DFT results

formula	symmetry	theory	average nearest-neighbor distance at the 3-coordinate As site [angstrom]
AlAsSe	P21/m	HSE06+D3	2.479